When L12 LaPd3 (Pm-3m) is calculated with PBEsol, the DOS near EF (about ±0.2 eV) is 0.250 states/eV per atom and the ⟨vF⟩ is 7.309 10⁵ m/s.